DFT results

Within ωB97M-V//ωB97X-D3(BJ), the gas-phase dissociation ZrEtCl2 → ZrCl2 + C2H5 (remark: not checked against measurements) is found to have a bond dissociation energy (BDE) at 0 K of 3.00 eV.
the gas-phase dissociation AlCl2(NEt2) → AlCl(NEt2) + Cl was studied in B2GP-PLYP-D3(BJ)//ωB97X-D3(BJ) (remark: not checked against measurements), where its bond dissociation energy (BDE) at 0 K equals 5.06 eV.
Within ωB97M-V//ωB97X-D3(BJ), V(O)H2 → V(O)H + H (gas phase) (remark: not checked against measurements) is found to have a bond dissociation energy (BDE) at 0 K of 2.36 eV.
Within B2GP-PLYP-D3(BJ)//ωB97X-D3(BJ), the gas-phase dissociation HfH(iPr)3 → HfH(iPr)2 + iPr (remark: not checked against measurements) is found to have a bond dissociation energy (BDE) at 0 K of 3.25 eV.
Within ωB97M-V//ωB97X-D3(BJ), the gas-phase dissociation LaH(vinyl)2 → La(vinyl)2 + H (remark: not checked against measurements) is found to have a bond dissociation energy (BDE) at 0 K of 3.07 eV.
Within r²SCAN-D4//ωB97X-D3(BJ), OsO2F2 → OsOF2 + O (gas phase) (remark: not checked against measurements) is found to have a bond dissociation energy (BDE) at 0 K of 5.18 eV.
Within r²SCAN-D4//ωB97X-D3(BJ), the gas-phase dissociation NMe2 → MeN=CH2 + H (parent molecule: dimethylaminyl radical) (remark: not checked against measurements) is found to have a bond dissociation energy (BDE) at 0 K of 1.65 eV.
Within ωB97M-V//ωB97X-D3(BJ), MoO2Cl(NH2) → MoO2(NH2) + Cl (gas phase) (remark: not checked against measurements) is found to have a bond dissociation energy (BDE) at 0 K of 4.20 eV.
the Fe(CO)2(PH3) + CO dissociation channel of the isolated Fe(CO)3(PH3) molecule was studied in B2GP-PLYP-D3(BJ)//ωB97X-D3(BJ) (remark: not checked against measurements; a ground state's spin is unsure; spin-contaminated; an electronic state is unsure), where its bond dissociation energy (BDE) at 0 K equals 2.28 eV.
the gas-phase dissociation Ru(Me-amd) → Ru + Me-amd (Me-amd: N,N'-dimethylacetamidinato) was studied in PBE0-D3(BJ)//ωB97X-D3(BJ) (remark: not checked against measurements; a ground state's spin is unsure; an atom's spin-orbit lowering may be too small), where its bond dissociation energy (BDE) at 0 K equals 2.67 eV.
Within B2GP-PLYP-D3(BJ)//ωB97X-D3(BJ), the ZnH + SH dissociation channel of the isolated ZnH(SH) molecule (remark: not checked against measurements) is found to have a bond dissociation energy (BDE) at 0 K of 3.62 eV.
Within B2GP-PLYP-D3(BJ)//ωB97X-D3(BJ), the gas-phase dissociation Ir(hfac) → Ir + hfac (hfac: hexafluoroacetylacetonato) (remark: not checked against measurements; includes a large, rough spin-orbit shift) is found to have a bond dissociation energy (BDE) at 0 K of 3.73 eV.
Within CCSD(T)//ωB97X-D3(BJ), the gas-phase dissociation TeMe(NCO) → Te(NCO) + CH3 (remark: not checked against measurements) is found to have a bond dissociation energy (BDE) at 0 K of 2.24 eV.
the gas-phase dissociation InCpMe → InCp + CH3 was studied in CCSD(T)//ωB97X-D3(BJ) (remark: not checked against measurements), where its bond dissociation energy (BDE) at 0 K equals 0.15 eV.
the gas-phase dissociation tBuCHO → CH3C(CH2)(CH3)CHO + H (parent molecule: 2,2-dimethylpropanal) was studied in CCSD(T)//ωB97X-D3(BJ) (remark: not checked against measurements), where its bond dissociation energy (BDE) at 0 K equals 4.31 eV.
SnF3Cl → SnF3 + Cl (gas phase) was studied in B2GP-PLYP-D3(BJ)//ωB97X-D3(BJ) (remark: not checked against measurements), where its bond dissociation energy (BDE) at 0 K equals 3.51 eV.